{"formula": "La3Mg4Ir4", "sg": "Immm", "xc": "r²SCAN", "bulk modulus B [GPa]": 88}